GGA-PBE predicts that the Va_O⁰ defect (site 2 of 3) in GeSi₂O₆ (#5) (36-atom cell) has an average outward displacement of the defect's nearest neighbors of -0.274 Å and a maximum atomic displacement in the host lattice of 0.589 Å.
GGA-PBE gives the Va_Si⁰ defect in SnGeSi₂O₈ (#65) (24-atom cell) an average outward displacement of the defect's nearest neighbors of 0.164 Å and a maximum atomic displacement in the host lattice of 0.298 Å.
GGA-PBE gives the Va_V⁰ defect in Ta₂VC₃ (#164) (24-atom cell) an average outward displacement of the defect's nearest neighbors of 0.044 Å and a maximum atomic displacement in the host lattice of 0.100 Å.
GGA-PBE predicts that the Si_C⁰ defect (site 3 of 8) in SnSi₇C₈ (#6) (32-atom cell) has an average outward displacement of the defect's nearest neighbors of 0.214 Å and a maximum atomic displacement in the host lattice of 0.277 Å.